Simulation summary

Formula & Symmetry & System & Theory & Remark & Result \\
\hline
Mo$_3$NbS$_8$ & Pmm2, orthorhombic & - & revTPSS & - & density of states within about 0.4 eV of the Fermi level 0.235 states/eV per atom \\
Hg$_2$K & Imma, orthorhombic & Na at the K position, sublattice concentration 1/8 & optB88-vdW & - & density of states within about 0.4 eV of the Fermi level 0.399 states/eV per atom \\
ZrHfN$_2$ & Pm, monoclinic & - & LDA & - & density of states within about 0.4 eV of the Fermi level 0.311 states/eV per atom \\
HfTaSe4 & - & sheet & PBE & doubtful & density of states within about 0.4 eV of the Fermi level 0.393 states/eV per atom \\
In$_3$Al & Pm$\bar{3}$m, cubic & - & r²SCAN & - & density of states within about 0.4 eV of the Fermi level 0.442 states/eV per atom \\
AgAuSb & P4/nmm, tetragonal & - & PBEsol & - & density of states within about 0.4 eV of the Fermi level 0.302 states/eV per atom \\
RuSn2 & I4/mcm & - & PBE & - & density of states within about 0.4 eV of the Fermi level 0.629 states/eV per atom \\
WMoN2 & Pmm2 & Zr substituting for W, 1 in 8 & PBE & - & density of states within about 0.4 eV of the Fermi level 0.506 states/eV per atom \\
Ti5C2N3 & C2/m & - & PBEsol & - & density of states within about 0.4 eV of the Fermi level 0.328 states/eV per atom \\
HfZr2N3 & I4/mmm & - & PBEsol & - & density of states within about 0.4 eV of the Fermi level 0.317 states/eV per atom \\
Al$_4$RhRu$_3$ & Im$\bar{3}$m, cubic & neutral Ru vacancy, periodic cell with 32 atoms & r²SCAN & - & density of states within about 0.4 eV of the Fermi level 0.550 states/eV per atom \\
B20 MnSi & - & neutral Si vacancy, periodic cell with 32 atoms & r²SCAN & - & density of states within about 0.4 eV of the Fermi level 0.560 states/eV per atom; spin polarisation near the Fermi level 2.22 %; net spin moment of the cell 31.01 μB; largest spin moment on one atom 2.386 μB \\
NbScB$_2$ & Pmn2$_1$, orthorhombic & neutral Nb vacancy, periodic cell with 32 atoms & PBEsol & - & density of states within about 0.4 eV of the Fermi level 0.584 states/eV per atom \\
Si$_2$GeSn & P3m1, trigonal & S at the Ge position, sublattice concentration 1/9 & PBEsol & - & density of states within about 0.4 eV of the Fermi level 0.172 states/eV per atom \\
Mo$_3$Ti$_3$C$_4$Si$_2$ & P3m1, trigonal & Hf at the Mo position (site 2 of 3), doped with 16.7% hafnium & PBE & - & density of states within about 0.4 eV of the Fermi level 0.447 states/eV per atom \\
In$_2$TeS$_2$ & Imm2, orthorhombic & - & r2SCAN+SOC & - & density of states within about 0.4 eV of the Fermi level 0.086 states/eV per atom \\